DFT results

* Ti$_2$Ta$_3$Mo$_4$ in I4/mmm, no. 139, slab: large: r2SCAN (remark: −2.67 eV on another face) adsorption energy of O by r2SCAN -2.412 eV
* Y$_2$Zr$_3$Ge$_4$ in P2$_1$/c, no. 14, (001) face, slab: large: r2SCAN adsorption energy of O by r2SCAN -3.42 eV
* Mo$_3$Al$_2$C in P4$_1$32, no. 213, (110) face: r2SCAN adsorption energy of O by r2SCAN -1.61 eV, adsorption energy of C by r2SCAN 1.73 eV, adsorption energy of C less that of O by r2SCAN 3.34 eV
* MnFe$_2$ in Cmcm, no. 63, (131) face: r2SCAN adsorption energy of O by r2SCAN -1.35 eV, adsorption energy of N by r2SCAN -1.18 eV, adsorption energy of N less that of O by r2SCAN 0.173 eV
* MnCo in Pm$\bar{3}$m, no. 221, (110) face: r2SCAN adsorption energy of O by r2SCAN -1.155 eV
* Fe$_4$Al$_3$ in I4/mmm, no. 139, (001) face: r2SCAN adsorption energy of O by r2SCAN -1.232 eV
* BaRh$_2$Bi$_2$ in P2$_1$/m, no. 11, (100) face: r2SCAN adsorption energy of O by r2SCAN 0.099 eV, adsorption energy of OOH by r2SCAN 2.34 eV, adsorption energy of O less that of OOH by r2SCAN -2.24 eV
* Fe$_3$GaSi$_2$ in P6/mmm, no. 191, (10$\bar{1}$0) face: r2SCAN adsorption energy of O by r2SCAN -0.70 eV
* ThPt$_2$ in I4/mmm, no. 139, (001) face: r2SCAN adsorption energy of O by r2SCAN -0.89 eV, adsorption energy of OH by r2SCAN -1.03 eV, adsorption energy of O less that of OH by r2SCAN 0.14 eV
* La$_3$B$_2$N$_4$ in Immm, no. 71, (110) face: r2SCAN adsorption energy of O by r2SCAN -3.05 eV
* NdScSb in I4/mmm, (001) surface: r2SCAN adsorption energy of O by r2SCAN -1.751 eV
* nickel digermanide in Cmce, no. 64: r2SCAN (remark: +0.17 eV and +0.41 eV on other faces) adsorption energy of O by r2SCAN 0.19 eV
* Fe$_7$Al$_3$ in C2/m, no. 12, (510) face: r2SCAN adsorption energy of O by r2SCAN -1.036 eV
* Cu$_4$O$_3$ in I4$_1$/amd, no. 141, (112) face, slab: large: r2SCAN adsorption energy of O by r2SCAN 1.49 eV, adsorption energy of OH by r2SCAN -0.23 eV, adsorption energy of O less that of OH by r2SCAN 1.72 eV
* B2 ZrCo in Pm-3m, (110) surface: r2SCAN adsorption energy of O by r2SCAN -2.74 eV, adsorption energy of C by r2SCAN 0.59 eV, adsorption energy of C less that of O by r2SCAN 3.327 eV
* Pd9Te4 in P21/c, (110) surface: r2SCAN adsorption energy of O by r2SCAN 2.21 eV, adsorption energy of CO by r2SCAN -0.57 eV, adsorption energy of O less that of CO by r2SCAN 2.78 eV
* Zr$_5$C$_3$N$_2$ in R$\bar{3}$m, no. 166, (10$\bar{1}$10) face: r2SCAN adsorption energy of O by r2SCAN -0.31 eV
* quadruple perovskite YCu$_3$Fe$_4$O$_{12}$ in Im$\bar{3}$, no. 204, (110) face: r2SCAN adsorption energy of O by r2SCAN 2.74 eV, adsorption energy of OOH by r2SCAN 3.26 eV, adsorption energy of O less that of OOH by r2SCAN -0.52 eV
* TaGe in P2$_1$3, no. 198, (110) face: r2SCAN adsorption energy of O by r2SCAN -1.991 eV
* Fe$_6$AlGe in P4/mmm, no. 123, (112) face: r2SCAN adsorption energy of O by r2SCAN -0.624 eV
* Fe3Ni3B2 in P21, (10-3) surface, slab: large: r2SCAN adsorption energy of O by r2SCAN -1.044 eV
* Th$_3$Ni$_3$As$_4$ in I$\bar{4}$3d, no. 220: r2SCAN (remark: −2.93 eV on another face) adsorption energy of O by r2SCAN -2.22 eV
* Mn$_{12}$Ge$_5$ in R32, no. 155, (10$\bar{1}$0) face: r2SCAN adsorption energy of O by r2SCAN -1.52 eV, adsorption energy of N by r2SCAN -1.52 eV, adsorption energy of N less that of O by r2SCAN -0.001 eV
* Nd$_3$Ni$_3$Bi$_4$ in I$\bar{4}$3d, no. 220: r2SCAN adsorption energy of O by r2SCAN -1.36 eV, adsorption energy of C by r2SCAN 3.03 eV, adsorption energy of C less that of O by r2SCAN 4.39 eV
* FeCoB in Fmmm, no. 69, (131) face: r2SCAN adsorption energy of O by r2SCAN -0.975 eV
* TiTaC$_2$ in R$\bar{3}$m, no. 166, (10$\bar{1}$4) face: r2SCAN adsorption energy of O by r2SCAN 0.442 eV
* Ag$_{13}$Au$_3$ in Amm2, no. 38, (111) face: r2SCAN adsorption energy of O by r2SCAN 1.848 eV, adsorption energy of OOH by r2SCAN 3.83 eV, adsorption energy of O less that of OOH by r2SCAN -1.98 eV
* Sr$_2$Pt$_5$Cu$_5$ in Pmmm, no. 47, (001) face, slab: large: r2SCAN adsorption energy of O by r2SCAN -0.21 eV, adsorption energy of CO by r2SCAN -1.53 eV, adsorption energy of O less that of CO by r2SCAN 1.318 eV
* 1T-nickel ditelluride in P$\bar{3}$m1, no. 164, (0001) face: r2SCAN adsorption energy of O by r2SCAN 1.90 eV
* Fe$_5$Ni$_3$ in Cmmm, no. 65, (021) face, slab: large: r2SCAN adsorption energy of O by r2SCAN -1.139 eV
* Pd$_8$AuBi$_2$ in C2/m, no. 12, (100) face: r2SCAN adsorption energy of O by r2SCAN 1.83 eV, adsorption energy of CO by r2SCAN -1.73 eV, adsorption energy of O less that of CO by r2SCAN 3.56 eV
* NaAl$_{12}$ in I4/mmm, no. 139, (001) face, slab: large: r2SCAN adsorption energy of O by r2SCAN -1.756 eV